ωB97X-D3(BJ) gives the transition state of the gas-phase ligand exchange SnCl2 + SiF4 → SnClF + SiClF3 (singlet path, step 2 of 2) a Sn-Cl distance (bond that the reaction breaks) of 2.90 Å, a Sn-Cl Mayer bond order (bond that the reaction breaks) of 0.25, a Si-F distance (bond that the reaction breaks) of 2.38 Å, a Si-F Mayer bond order (bond that the reaction breaks) of 0.19, a Sn-F distance (bond that the reaction forms) of 1.99 Å and a Sn-F Mayer bond order (bond that the reaction forms) of 0.63.

ωB97X-D3(BJ) gives the reactant complex of the gas-phase protolysis Sn(NH2)2Cl2 + NH3 → Sn(NH2)3Cl + HCl (singlet) a Sn-Cl distance (bond that the reaction breaks) of 2.42 Å, a Sn-Cl Mayer bond order (bond that the reaction breaks) of 0.83, a H-N distance (bond that the reaction breaks) of 1.02 Å, a H-N Mayer bond order (bond that the reaction breaks) of 0.95, a Sn-N distance (bond that the reaction forms) of 2.22 Å and a Sn-N Mayer bond order (bond that the reaction forms) of 0.53.